monoclinic LaYTa2O8 in P2, +2.4% biaxial (001) strain at constant perpendicular cell length by DFT (LDA) -> computed min. direct gap 4.080 eV
ottemannite tin sesquisulfide, -1% (001) biaxial strain by DFT-HSE06 -> computed min. direct gap 1.374 eV
trigonal ZnGeS2 in P3m1, in the unit cell of ZnGeSe2 by rev-vdW-DF2 -> computed min. direct gap 1.725 eV
tetragonal ScIn4N5 in I-4m2 by vdW-DF-cx -> computed min. direct gap 0.346 eV